Computed values

## Sn4S6TeSe (space group #6)
DFT (LDA) results
remark: doubtful: it includes the strain energy of another functional's geometry
Sn2S3Se–Sn2S3Te mixing energy (P21/m endmembers as reference): 4.837 meV atom⁻¹